First-principles data

| Formula | Symmetry | Theory | Remark | Result |
|---|---|---|---|---|
| ordered Sc₁.₅Al₀.₅N | P6₃/mmc | r2SCAN, for the best-conducting or the mean polarisation | above a zero of ε1 at 1.73 eV that is too damped to count | lowest plasmon energy ħω_p (highest-conductivity or averaged polarization) 13.42 eV |
| (211) K₃InP₂ surface | Ibam | DFT-r2SCAN | - | surface formation energy 0.3 J/m2 |
| Ti₂PoO₆ | C2/m | r2SCANh | - | high-frequency relative permittivity 6.12; frequency of the lowest Γ-point optical mode -135 cm^-1; highest phonon frequency at Γ with the non-analytical term correction 806 cm^-1 |
| (101) NaLiInBi surface | P4/nmm | DFT-r2SCAN | - | surface formation energy 0.4 J/m2 |